DFT results

When GeNb₂GaSb₂ [P-4m2, #115] is calculated with DFT (LDA), the N(E) within ~0.2 eV of E_F is 0.323 states/eV per atom.

We ran DFT-HSE06 on HfTi₃N₄ [I4/mmm, #139] and found that its N(E) within ~0.2 eV of E_F is 0.322 states/eV per atom.

When V₃Mo₂ [I4/mmm, #139] is calculated with vdW-DF3-opt1, the N(E) within ~0.2 eV of E_F is 0.958 states/eV per atom.

We ran DFT (LDA) on BaSrAs2 [P-6m2] (on the lattice of BaCaAs2) and found that its N(E) within ~0.2 eV of E_F is 0.133 states/eV per atom.

We ran r2SCAN+SOC on Ba₂TaSnO₆ [P4/mmm, #123] (+1.5% uniaxial strain along [110], other dimensions held) and found that its N(E) within ~0.2 eV of E_F is 0.097 states/eV per atom, its E_strain is 2.680 meV/atom and its uniaxial stress (tension positive) is 3.917 GPa.

When Cu₅Sn [R32, #155] (on the lattice of Cu5Ge) is calculated with DFT-r2SCAN, the N(E) within ~0.2 eV of E_F is 0.253 states/eV per atom, the isotropically averaged Drude plasma energy is 7.066 eV, the bare in-plane plasma frequency ω_p,ab is 7.153 eV, the ω_p ∥ c is 6.890 eV, the ρ_0λ averaged over transport directions is 9.790 10⁻¹⁶ Ω m² and the resistivity–mean free path product in the basal plane is 9.155 10⁻¹⁶ Ω m².

We ran r2SCAN+SOC on Ge2O [P-3m1] and found that its N(E) within ~0.2 eV of E_F is 0.323 states/eV per atom.

When YScZn₂Ga₂ [P-3m1, #164] is calculated with DFT-r2SCAN, the N(E) within ~0.2 eV of E_F is 0.456 states/eV per atom, the isotropically averaged Drude plasma energy is 3.968 eV, the bare in-plane plasma frequency ω_p,ab is 4.581 eV, the ω_p ∥ c is 2.294 eV, the ρ_0λ averaged over transport directions is 17.63 10⁻¹⁶ Ω m² and the resistivity–mean free path product in the basal plane is 14.29 10⁻¹⁶ Ω m².

When CaScCu₂Sn₂ [P-3m1, #164] is calculated with DFT-HSE06, the N(E) within ~0.2 eV of E_F is 0.342 states/eV per atom, the G_H is 37.65 GPa, the Hill-averaged Young's modulus is 93.68 GPa, the elastic constant C11 is 152.3 GPa, the elastic constant C12 is 42.75 GPa and the elastic constant C13 is 34.32 GPa.

When Sc₄PdHg [P4/mmm, #123] is calculated with TM, the N(E) within ~0.2 eV of E_F is 1.435 states/eV per atom.

We ran DFT (LDA) on Y2Pt3Cu [R-3m] (on the lattice of Y2Ru3Cu) and found that its N(E) within ~0.2 eV of E_F is 0.537 states/eV per atom.

We ran DFT (LDA) on TaHfMoS₆ [P3m1, #156] and found that its N(E) within ~0.2 eV of E_F is 0.387 states/eV per atom.